Q: What does harmonic transition-state theory on rev-vdW-DF2 give for the reaction CH2CC* + O* → CHCC* + OH* on Ru(10-15) (remark: this method missed its lab check on barriers; a much lower path may exist)?
A: The log10 of the forward rate constant in s⁻¹ (200 °C, per site at unit coverages) is -4.8, the log10 of the forward rate constant in s⁻¹ (300 °C, per site at unit coverages) is -1.7, the log10 of the forward rate constant in s⁻¹ (400 °C, per site at unit coverages) is 0.6 and the log10 of the backward rate constant in s⁻¹ (300 °C, per site at unit coverages) is 2.2.

Task: estimate the harmonic transition-state theory on optB88-vdW//rev-vdW-DF2 result for SiH* dissociation into H* and Si* on Br-covered Mo(110) (6.2 Br atoms nm⁻²) (1.12 nm² surface supercell) (remark: the same calculation in rev-vdW-DF2 missed its lab check on clean surfaces' barriers).
Answer: log10 of the forward rate constant in s⁻¹ (200 °C) 8.7, log10 of the forward rate constant in s⁻¹ (300 °C) 9.5, log10 of the forward rate constant in s⁻¹ (400 °C) 10.1 and log10 of the backward rate constant in s⁻¹ (300 °C, per site at unit coverages) 8.9

Q: What does harmonic transition-state theory on r2SCAN+rVV10//rev-vdW-DF2 give for the reaction Ir(MeCp)(cod)* → Ir(cyclo[CCH2CH2CHCHCH2CH2CH])(MeCp)* + H* on Ir(111) precovered with 0.6 (MeCp) per nm² (1.61 nm² cell, cod: 1,5-cyclooctadiene) (remark: the same calculation in rev-vdW-DF2 missed its lab check on clean surfaces' barriers; may be too fast, as any rise to the separated fragments isn't counted)?
A: The log10 of the forward rate constant in s⁻¹ (200 °C) is 10.0, the log10 of the forward rate constant in s⁻¹ (300 °C) is 10.3 and the log10 of the forward rate constant in s⁻¹ (400 °C) is 10.4.

Q: What does harmonic transition-state theory on optB88-vdW//rev-vdW-DF2 give for *CH2CH → *CH2C + *H over Rh(211) (remark: the same calculation in rev-vdW-DF2 missed its lab check on barriers)?
A: The log10 of the forward rate constant in s⁻¹ (200 °C) is 9.6, the log10 of the forward rate constant in s⁻¹ (300 °C) is 10.2, the log10 of the forward rate constant in s⁻¹ (400 °C) is 10.6 and the log10 of the backward rate constant in s⁻¹ (300 °C, per site at unit coverages) is 6.4.